Computed values

Within HSE06, a vacancy on the Ge sublattice in zinc-blende SiGe (an ordered alloy, charge -2, spin 1, about D2d symmetry) (remark: a lower, rearranged state exists; the state is in doubt) is found to have a combined contribution of all germanium atoms to the net spin magnetisation of 0.64 electrons and a combined contribution of all silicon atoms to the net spin magnetisation of 1.35 electrons.
Within HSE06, Ge on Si's site next to a vacancy of O in α-quartz SiO2 (P3221) (charge -1, spin 1/2, about C1 symmetry) (remark: a lower, rearranged state exists) is found to have a combined contribution of all germanium atoms to the net spin magnetisation of 0.34 electrons, a combined contribution of all oxygen atoms to the net spin magnetisation of 0.30 electrons and a combined contribution of all silicon atoms to the net spin magnetisation of 0.36 electrons.